Simulation summary

Formula  Method  Remark  Adatom binding energy relative to the free atom (negative = bound) [eV]
single Ru adatom on the Cu_0.75Co_0.25 top layer of Cu(100)  PBEsol  the same calculation in r2SCAN+rVV10 missed its lab check on metal adatoms; the added element's arrangement is assumed  -5.367
single Cu adatom on the Ru_0.75Al_0.25 top layer of Ru(0001)  PBEsol  the same calculation in r2SCAN+rVV10 missed its lab check on metal adatoms; the added element's arrangement is assumed  -3.554